Simulation summary

## the gas-phase ion-pair formation e⁻ + SiF(OH)3 → Si(OH)3⁺ + F⁻ + e⁻
PBE0-D3(BJ)//ωB97X-D3(BJ) results
remark: not checked against measurements
thermochemical threshold at 0 K: 10.36 eV

## gas-phase ion-pair formation e⁻ + Cu(nacnac)(CO) → Cu(CO)⁻ (as loosely held pieces) + nacnac⁺ (rearranged) + e⁻, nacnac: N,N'-dimethyl-2,4-pentanediiminato
B2GP-PLYP-D3(BJ)//ωB97X-D3(BJ) results
remark: not checked against measurements; a ground state's spin is unsure
thermochemical threshold at 0 K: 8.53 eV

## process TaO$_2$Cl(g) + e⁻ → TaO$_2$(g) + Cl⁺(g) + 2e⁻
r²SCAN-D4//ωB97X-D3(BJ) results
remark: not checked against measurements
thermochemical threshold at 0 K: 17.61 eV

## the gas-phase dissociative ionization e⁻ + AuCl(CNMe) → AuCl + CNMe⁺ + 2 e⁻, CNMe: methyl isocyanide
ωB97M-V//ωB97X-D3(BJ) results
remark: not checked against measurements
thermochemical threshold at 0 K: 14.11 eV

## process e⁻ + AsH$_2$(OH) → AsH$_2$ + OH⁻ (dissociative attachment, gas phase)
ωB97M-V//ωB97X-D3(BJ) results
remark: not checked against measurements
thermochemical threshold at 0 K: 1.54 eV

## the gas-phase dissociative ionization e⁻ + SiCl2(OMe2) → SiCl2 + Me2O⁺ + 2 e⁻
PBE0-D3(BJ)//ωB97X-D3(BJ) results
remark: not checked against measurements
thermochemical threshold at 0 K: 10.25 eV

## gas-phase dissociative electron attachment e⁻ + SiMe3(OiPr) → SiMe2(OiPr)⁻ + CH3
PBE0-D3(BJ)//ωB97X-D3(BJ) results
remark: not checked against measurements
thermochemical threshold at 0 K: 2.97 eV

## gas-phase dissociative ionization e⁻ + Ru(CO)3(NMe3) → Ru(CO)2(NMe3)⁺ (rearranged) + CO + 2 e⁻
ωB97M-V//ωB97X-D3(BJ) results
remark: not checked against measurements; far from the other functionals
thermochemical threshold at 0 K: 7.61 eV